Formula	Space group	Case	Theory	Density of states within about 0.2 eV of the Fermi level [states/eV per atom]
ordered Hf0.5Ti0.5Si(100) surface	No. 31	3.7 Å slab	optB88-vdW	0.751